Crystal	Symmetry	Functional	Effective density of valence states at 300 K [per cm³]	Distance to the next valence band of its spin [eV]	Distance to the valence top of the other spin [eV]
NiRhF6	R-3, #148	r2SCAN+U	1.9e+21	0.00	0.16
MnVO4	Pc, #7	r2SCAN+U	3.5e+20	0.00	1.25
NiCr3P6Te2O24	P1, #1	r2SCAN+U	5.2e+20	0.37	0.42
Bi16O25	I-42m, #121	r2SCAN meta-GGA	1e+20	0.17	0.12